When a neutral Ga vacancy (site 1 of 3) in Sr2PtZn3Ga4 (space group P-4m2) (30-atom cell) is calculated with r2SCAN meta-GGA, the mean outward relaxation of the nearest neighbours around the defect is -0.042 Å and the displacement d_max of the most displaced host atom is 0.250 Å.
We ran r2SCAN meta-GGA on a neutral Y vacancy (20-fold site) in YRh2Pt (space group C2/m) (36-atom cell) and found that its mean outward relaxation of the nearest neighbours around the defect is -0.025 Å and its displacement d_max of the most displaced host atom is 0.182 Å.
We ran r2SCAN meta-GGA on a V_Zn (q = 0) center in TaRhCoZn (space group F-43m) (32-atom supercell) and found that its mean outward relaxation of the nearest neighbours around the defect is -0.037 Å and its displacement d_max of the most displaced host atom is 0.050 Å.
We ran r2SCAN meta-GGA on a neutral Nb vacancy (site 1 of 3) in Nb5Ge (space group Cmmm) (24-atom cell) (remark: doubtful: the result may have an error that comes from the set-up or the analysis) and found that its mean outward relaxation of the nearest neighbours around the defect is -0.070 Å.